Simulation summary

GaHg3La4 (R-3m, #166) by DFT-r2SCAN -> density of electronic states g(E) within roughly 0.2 eV on either side of the Fermi level 1.302 states/eV per atom
GeNbTi (I4/mmm, #139) by DFT-HSE06 -> density of electronic states g(E) within roughly 0.2 eV on either side of the Fermi level 0.416 states/eV per atom, Voigt–Reuss–Hill shear modulus 82.43 GPa, VRH-averaged elastic modulus E 213.2 GPa, elastic modulus C11 245.2 GPa, elastic modulus C12 148.1 GPa, elastic modulus C13 106.5 GPa
InV3 (Cmmm, #65) by SCAN -> density of electronic states g(E) within roughly 0.2 eV on either side of the Fermi level 1.141 states/eV per atom, ⟨vF⟩ 2.724 10⁵ m/s
Cu2O3Pb (Cmmm, #65) by DFT-HSE06 -> density of electronic states g(E) within roughly 0.2 eV on either side of the Fermi level 0.236 states/eV per atom, Voigt–Reuss–Hill shear modulus 40.18 GPa, VRH-averaged elastic modulus E 107.0 GPa, Voigt-Reuss-Hill Poisson ratio ν_VRH 0.332, polycrystalline longitudinal sound velocity 4.553 km s⁻¹, polycrystalline shear wave velocity 2.285 km s⁻¹
ordered Zr0.5Ti0.5Zn2 (F-43m, #216), +2.25% biaxial strain in the (001) plane by DFT-PBEsol -> density of electronic states g(E) within roughly 0.2 eV on either side of the Fermi level 0.714 states/eV per atom, spin polarization around the Fermi energy -25.28 %, maximum site-projected spin moment 1.117 Bohr magnetons, strain energy 10.19 meV atom⁻¹, average in-plane normal stress (+ tensile, − compressive) 4.573 GPa
Nb3Pd (Cmmm, #65) by v2-sregTM -> density of electronic states g(E) within roughly 0.2 eV on either side of the Fermi level 0.847 states/eV per atom, ⟨vF⟩ 4.539 10⁵ m/s
C2CrTi (R3m, #160), on the lattice of TiMoC2 by DFT-PBEsol -> density of electronic states g(E) within roughly 0.2 eV on either side of the Fermi level 0.113 states/eV per atom
As2Cu2GeSiZr2 (P-4m2, #115) by OFR2 -> density of electronic states g(E) within roughly 0.2 eV on either side of the Fermi level 0.169 states/eV per atom
AlBaSi2Zn (I-4m2, #119) by DFT (LDA) -> density of electronic states g(E) within roughly 0.2 eV on either side of the Fermi level 0.411 states/eV per atom
Cu6InSb (P-6m2, #187) by MS2 -> density of electronic states g(E) within roughly 0.2 eV on either side of the Fermi level 0.306 states/eV per atom
shandite-type In2Ni3Se2, at 8 GPa by DFT (LDA) -> density of electronic states g(E) within roughly 0.2 eV on either side of the Fermi level 0.500 states/eV per atom
SnCdSeTe (Pm), on the lattice of SnZnSeTe by rVV10 -> density of electronic states g(E) within roughly 0.2 eV on either side of the Fermi level 0.216 states/eV per atom, ⟨vF⟩ 5.119 10⁵ m/s
manganese diselenide (P-3m1, #164), on the lattice of MnS2 by r2SCAN+rVV10 -> density of electronic states g(E) within roughly 0.2 eV on either side of the Fermi level 0.354 states/eV per atom, ⟨vF⟩ 4.736 10⁵ m/s, spin polarization around the Fermi energy 57.96 %, maximum site-projected spin moment 3.234 Bohr magnetons; vs experiment: unstrained MnSe2 (cubic, Pa-3): ordered moment = 5 μB (for Mn, 4.2 K)
Sr3N2 (P-3m1) by DFT-PBEsol -> density of electronic states g(E) within roughly 0.2 eV on either side of the Fermi level 0.860 states/eV per atom
BaCuTe2 (I-4m2, #119) by WC -> density of electronic states g(E) within roughly 0.2 eV on either side of the Fermi level 0.555 states/eV per atom, ⟨vF⟩ 3.913 10⁵ m/s
K2AuBr2Cl2 (Cmmm), -1.5% biaxial strain in the (001) plane, other dimensions held by DFT-PBEsol -> density of electronic states g(E) within roughly 0.2 eV on either side of the Fermi level 0.394 states/eV per atom, strain energy 1.476 meV atom⁻¹, average in-plane normal stress (+ tensile, − compressive) -0.590 GPa
S2Se2Sn3Te2 (P3m1, #156) by DFT-HSE06 -> density of electronic states g(E) within roughly 0.2 eV on either side of the Fermi level 0.155 states/eV per atom
CuZn3Te4 (P-43m), +2% biaxial strain in the (110) plane by DFT-HSE06 (remark: doubtful: the k-mesh, or the interpolation on it, may be too coarse) -> density of electronic states g(E) within roughly 0.2 eV on either side of the Fermi level 0.399 states/eV per atom
MoS3SeTi (P3m1, #156), +1.5% uniaxial strain along [11-20] by BEEF-vdW -> density of electronic states g(E) within roughly 0.2 eV on either side of the Fermi level 0.386 states/eV per atom, strain energy 1.834 meV atom⁻¹, uniaxial stress (+ tensile, − compressive) 1.953 GPa
WP4 (C2/m) by vdW-DF3-opt1 -> density of electronic states g(E) within roughly 0.2 eV on either side of the Fermi level 0.333 states/eV per atom
BaGeZn (P63/mmc, #194), +2.4% biaxial strain in the (0001) plane, other dimensions held by DFT-r2SCAN -> density of electronic states g(E) within roughly 0.2 eV on either side of the Fermi level 0.152 states/eV per atom, strain energy 10.72 meV atom⁻¹, average in-plane normal stress (+ tensile, − compressive) 2.504 GPa
NiAs-type titanium arsenide, +4.5% shear strain between [11-20] and [1-100] by DFT-r2SCAN -> density of electronic states g(E) within roughly 0.2 eV on either side of the Fermi level 0.750 states/eV per atom, ⟨vF⟩ 3.135 10⁵ m/s, direction-averaged ωp 3.448 eV, product of resistivity and electron mean free path, averaged over directions 13.80 10⁻¹⁶ Ω m², strain energy 6.455 meV atom⁻¹, shear stress τ 2.638 GPa
Ag5Rb (P6/mmm, #191) by r2SCAN+SOC (remark: doubtful) -> density of electronic states g(E) within roughly 0.2 eV on either side of the Fermi level 0.239 states/eV per atom
ZrNiCuSi2 (I-4m2) by SG4 -> density of electronic states g(E) within roughly 0.2 eV on either side of the Fermi level 0.278 states/eV per atom
PdCd (Pm-3m), on the lattice of PdIn by LAK -> density of electronic states g(E) within roughly 0.2 eV on either side of the Fermi level 0.407 states/eV per atom
Zr3Ge (Pm-3m), on the lattice of Ti3Ge by DFT-PBEsol -> density of electronic states g(E) within roughly 0.2 eV on either side of the Fermi level 0.997 states/eV per atom, ⟨vF⟩ 4.326 10⁵ m/s, direction-averaged ωp 6.432 eV, product of resistivity and electron mean free path, averaged over directions 6.167 10⁻¹⁶ Ω m²
TaZr3CN3 (Pmm2) by DFT (LDA) (remark: doubtful: the k-mesh, or the interpolation on it, may be too coarse) -> density of electronic states g(E) within roughly 0.2 eV on either side of the Fermi level 0.321 states/eV per atom
AlW (P63/mmc, #194) by DFT-PBEsol -> density of electronic states g(E) within roughly 0.2 eV on either side of the Fermi level 0.586 states/eV per atom, ⟨vF⟩ 6.336 10⁵ m/s, direction-averaged ωp 6.855 eV, basal-plane Drude plasma energy ħω_p 6.586 eV, c-axis Drude plasma frequency 7.363 eV, product of resistivity and electron mean free path, averaged over directions 7.359 10⁻¹⁶ Ω m²
AlAu5In (P4/mmm, #123) by DFT-PBEsol -> density of electronic states g(E) within roughly 0.2 eV on either side of the Fermi level 0.289 states/eV per atom
VSnS2Se2 (P-3m1), -1% biaxial strain in the (0001) plane by DFT (LDA) -> density of electronic states g(E) within roughly 0.2 eV on either side of the Fermi level 0.345 states/eV per atom, spin polarization around the Fermi energy 46.92 %, maximum site-projected spin moment 1.012 Bohr magnetons
OSc2Ti (P63/mmc, #194), on the lattice of Sc2ZrO by DFT-r2SCAN -> density of electronic states g(E) within roughly 0.2 eV on either side of the Fermi level 0.927 states/eV per atom
Y2Rh2In (Immm) by DFT-PBEsol -> density of electronic states g(E) within roughly 0.2 eV on either side of the Fermi level 0.613 states/eV per atom, Voigt–Reuss–Hill shear modulus 35.28 GPa, VRH-averaged elastic modulus E 95.80 GPa, Voigt-Reuss-Hill Poisson ratio ν_VRH 0.358, polycrystalline longitudinal sound velocity 4.460 km s⁻¹, polycrystalline shear wave velocity 2.100 km s⁻¹